In<sub>2</sub>NP (P3m1), +0.75% equibiaxial strain in (0001); DFT (PBEsol); energy relative to the unstrained cell 0.968 meV/atom; mean in-plane stress, positive in tension 1.002 GPa
MgInAlO4 (R3m), +1% uniaxial strain along [0001]; r2SCAN meta-GGA; energy relative to the unstrained cell 0.660 meV/atom; uniaxial stress, positive in tension 2.111 GPa
YSi<sub>2</sub> (P6/mmm), +0.8% axial strain in the [0001] direction; PET-MAD-S 1.6 (machine-learned potential); energy relative to the unstrained cell 0.515 meV/atom; uniaxial stress, positive in tension 1.047 GPa
SnSi<sub>2</sub>Ge<sub>3</sub> (I-4m2), +2% strain along [001], no Poisson relaxation; WC; energy relative to the unstrained cell 3.249 meV/atom; uniaxial stress, positive in tension 2.283 GPa
GaBP<sub>2</sub> (R3m), +1% equibiaxial strain in (10-10); DFT-LDA; energy relative to the unstrained cell 2.552 meV/atom; mean in-plane stress, positive in tension 2.710 GPa
Lu (P6<sub>3</sub>/mmc), (11-20) in-plane biaxial strain of +3%, no out-of-plane cell relaxation; PET-OMat-S (machine-learned potential); energy relative to the unstrained cell 15.44 meV/atom; mean in-plane stress, positive in tension 2.727 GPa
FeSi-type RuSi (P213), +3% uniaxial strain along [001]; rVV10; energy relative to the unstrained cell 5.479 meV/atom; uniaxial stress, positive in tension 4.170 GPa
monoclinic As2Se3 (P21/c), -2% uniaxial strain along [001]; rVV10; energy relative to the unstrained cell 2.280 meV/atom; uniaxial stress, positive in tension -1.353 GPa
rutile SnO2 (P42/mnm), +0.75% biaxial strain in the (100) plane; DFT (PBEsol); energy relative to the unstrained cell 1.017 meV/atom; mean in-plane stress, positive in tension 1.913 GPa
CuAlCOCl4 (P-1), -1% uniaxial strain along [100]; PET-OMat-S+D3(BJ) (machine-learned potential); energy relative to the unstrained cell 0.232 meV/atom; uniaxial stress, positive in tension -0.190 GPa
GeGa<sub>2</sub>O<sub>4</sub> (Ama2), (010) in-plane biaxial strain of +2%, no out-of-plane cell relaxation; r2SCAN meta-GGA; energy relative to the unstrained cell 6.052 meV/atom; mean in-plane stress, positive in tension 3.196 GPa
ZnCN<sub>2</sub> (R-3m), -1.6% equibiaxial strain in (11-20); mBEEF; energy relative to the unstrained cell 3.536 meV/atom; mean in-plane stress, positive in tension -4.083 GPa
wurtzite AlP (P6<sub>3</sub>mc), -1% equibiaxial strain in (0001); DFT-LDA; energy relative to the unstrained cell 2.484 meV/atom; mean in-plane stress, positive in tension -2.016 GPa
Cd3ZnSe3Te (Cm), -0.75% uniaxial strain along [100]; r2SCAN meta-GGA; energy relative to the unstrained cell 0.244 meV/atom; uniaxial stress, positive in tension -0.364 GPa
TiZnO<sub>3</sub> (P-1), -1% equibiaxial strain in (001); SevenNet-0 (machine-learned potential); energy relative to the unstrained cell 1.036 meV/atom; mean in-plane stress, positive in tension -1.134 GPa
SbS<sub>2</sub> (C2/m), +0.5% equibiaxial strain in (001); rVV10; energy relative to the unstrained cell 0.301 meV/atom; mean in-plane stress, positive in tension 0.391 GPa